Calculated properties

Q: What does DFT (PBEsol) give for B2 TaMo (lattice parameters set to WMo values)?
A: The density of states N(E) averaged over approximately EF ± 0.2 eV is 0.521 states/eV per atom and the average Fermi velocity is 8.958 10⁵ m/s.